Simulation summary

[transition-state theory on r²SCAN-D4//PBE0-D3(BJ)] gas-phase reaction BF3 + H2O → BF2(OH) + HF (remark: not checked against measurements; the barrier from the reactants' complex may be much higher): base-10 logarithm of the per-molecule reaction rate in s⁻¹ at 200 °C and p(co-reactant) = 100 Pa = -3.1, base-10 logarithm of the per-molecule reaction rate in s⁻¹ at 300 °C and p(co-reactant) = 100 Pa = -2.0, base-10 logarithm of the per-molecule reaction rate in s⁻¹ at 400 °C and p(co-reactant) = 100 Pa = -1.3
[DFT (r2SCAN)] W (Im-3m), Cl trapped at a vacancy (remark: not checked against measurements): base-10 logarithm of the number of vacancies per host atom needed to bind half of the chlorine atoms at 100 °C = -101.6, base-10 logarithm of the number of vacancies per host atom needed to bind half of the chlorine atoms at 400 °C = -56.8, base-10 logarithm of the number of vacancies per host atom needed to bind half of the chlorine atoms at 800 °C = -36.0
[r²SCAN+rVV10] individual O2 molecule on an unsupported graphene monolayer containing a single-ring six-vacancy cluster with 6 N_C substitutions on its rim, at the transition state for passing through: pore expansion (mean in-plane displacement of the nearest atoms away from the guest) = 0.01 angstrom, maximum displacement magnitude u_max among sheet atoms = 0.01 angstrom, sheet deformation energy = 0.00 eV, net spin moment = 2 μ_B
[ωB97M-V/C-PCM//B3LYP-D4] aqueous cleavage of the Si-H bond of Si(SiH3)(CH3)(OH)-H (a cluster model of silicon with carbon) by OH⁻, 3 further explicit waters, etchant at 1 mol/L, an alternative to the lowest path found, associative path (remark: this method missed its lab check): largest free energy barrier at 25 °C measured from the reactants or any preceding minimum = 56.5 kJ mol⁻¹
[HSE06 (partly with r²SCAN force constants) + T-matrix and Boltzmann transport] ZnInGaO4 (R3m), vanadium substituting for Zn, ordered model, charge +3, no free-carrier scattering, 1e20 defects/cm³, averaged over directions (remark: the same calculation in r2SCAN missed its lab check on dopants that give free carriers; the defect's scattering is probably a little low; the real, disordered material conducts heat much less well): 200 K lattice thermal conductivity = 26.4 W/(m K), 400 K lattice thermal conductivity = 13.1 W/(m K), 600 K lattice thermal conductivity = 8.95 W/(m K)
[rev-vdW-DF2] the reaction Ru(acac)* → Ru* + acac* on Ru(0001), acac: acetylacetonate: ruthenium-oxygen distance in the activated complex (bond being broken) = 2.18 angstrom, rigid-slab imaginary frequency at the first-order saddle point, given as a positive number = 147 cm^-1, total net Bader charge of the adsorbed species in the TS geometry = -0.68 e, ΔZPE‡ (forward) = -0.08 eV
[LC-ωPBE-D3(BJ)/SMD//B3LYP-D4 with no outer waters] the aqueous equilibrium [TaO(OH)3(H2O)2] + C6H8O7 ⇌ [Ta(C6H6O7)(OH)3(H2O)] + 2 H2O, ligand, in any protonation state: citrate (remark: not checked against measurements, and ωB97M-V/SMD's mean absolute error on binding constants is 8.1 log units): logarithmic equilibrium constant log K at 25 °C = 14.4
[a mean-field microkinetic model on r²SCAN+rVV10//rev-vdW-DF2 (worse than guessing on published processes)] thermal ALD of Mo on Mo(110) from MoCl5, then (CH3)2NNH2, doses: 10 Pa for 2 s then 100 Pa for 10 s, with 5 s purges (remark: this model missed its lab check; no growth of Mo, with solid MoCl2 favoured; that may be false, as this functional puts deposition too far uphill): net growth per cycle (GPC) of Mo at 100 °C = 0.00 atoms/nm², net growth per cycle (GPC) of Mo at 200 °C = 0.00 atoms/nm², net growth per cycle (GPC) of Mo at 300 °C = 0.00 atoms/nm², net growth per cycle (GPC) of Mo at 400 °C = 0.00 atoms/nm²
[HSE06 on r²SCAN+rVV10 geometries] B-substituted wurtzite GaN (4.17% cation-site substitution), (0001) film at -2% biaxial strain, one quasi-random Ga46B2N48 cell, lowest unconstrained path found for polarization reversal in 48 formula units: computed energy gap (at the transition state) = 3.49 eV
[r²SCAN+rVV10] Si(110), with one H on each top Si atom, after adsorbing 2.4 HF per nm², 1.25 nm² cell (remark: a rebuilt layer, which a real surface needn't reach; from a provisional projection): H-Si ICOHP (avg.), added H attached to 1 Si = -6.17 eV, ⟨ICOBI⟩(H–Si), added H, CN_Si = 1 = 0.93
[DFT (r2SCAN)] β-Si3N4, vacancy–Mg defect pair (v_N–Mg_Si), charge -1, on the N site with 3 Si at 1.73 Å, atom: Mg with 3 N at 1.94 to 1.95 Å, part of the defect (remark: the vacancy's electrons may be shared out unevenly): ground-state q_Bader(Mg) = 1.61 e
[r²SCAN+rVV10] anatase TiO2 with 1 Be for Ti and 2 Ta for Ti in 16 formula units, lowest arrangement found, stress-free, space group P1, the ideal anatase cell's axes a ≤ b (remark: not checked against measurements; the cell is polar, so this may be a frozen ferroelectric's response; includes local shifts around the defects): ionic polarisation using formal charges = 6.2 μC cm⁻²
[r²SCAN+rVV10] AlN:B (16.7 cat%), layered hexagonal structure with the layers fixed flat, clamped to the wurtzite phase's (0001) plane at 0% biaxial strain, one quasi-random Al40B8N48 cell: average QTAIM atomic charge of Al = 2.51 e, average QTAIM atomic charge of B = 2.28 e, average QTAIM atomic charge of N = -2.48 e
[r²SCAN molecular dynamics] pristine AlN(10-10), recoil ejection of N from the surface, kick 25° from the outward normal at a random open azimuth to the N atom, which has 3 N-Al bonds to the surface and is outermost, 0.93 nm² cell at 0 K (remark: not checked against measurements): residual outward E_k of escaped N (est., E_recoil = 10.47 eV) = 0.54 eV, residual outward E_k of escaped N (est., E_recoil = 14.2 eV) = 3.99 eV
[HSE06 + a hydrogenic model with r²SCAN's band mass] 3C-SiC (F-43m), Sb substituting for Si (remark: this method missed its lab check): trap level E_t − E_v (+/0) = 2.19 eV, trap depth E_c − E_t (+/0) = 0.04 eV
[optB88-vdW//rev-vdW-DF2] the reaction Ru(EtCp)* → Ru(cyclo[C(CHCH3)CHCHCHCH])* + H* on Al-terminated RuAl(100) (remark: this method puts whole depositions too far uphill): reaction energy with each species adsorbed separately = 0.56 eV